Formula	Symmetry	Case	Method	Remark	Surface energy [J/m²]
CoCu7	P21/m	(010) surface, 6.2 Å film	MACE-MPA-0 (machine-learned potential)	-	1.6
Ag8P (110)	I4/mmm, #139	12.1 Å film	DFT-HSE06	doubtful: it includes the strain energy of another functional's geometry	0.9
Pt3Si	C2/m	(010) surface, 3.9 Å film	DFT-r2SCAN	-	1.8
InRuO4 (010)	P2/c, #13	11.4 Å film	DFT-r2SCAN	not the ground state	1.0